DFT results

monoclinic Cs2FeCl5 (No. 14); r²SCAN+U+rVV10; energy of formation -1.70 eV per atom
triclinic NbCl4F (No. 2); r²SCAN+rVV10; energy above hull 0.0 meV/atom; cohesive energy 4.09 eV/atom; density 2.75 g/cm³
tetragonal CaPt3As (No. 129); r2SCAN; width of hyperbolic range 0.00 eV; mean interband ε2 from 800 to 2500 nm 30
tetragonal Mn2CoGaC (No. 123); r2SCAN; site moments (Mn) 2.94 μB; site moments (Co) 1.17 μB; site moments (Ga) -0.18 μB; site moments (C) -0.16 μB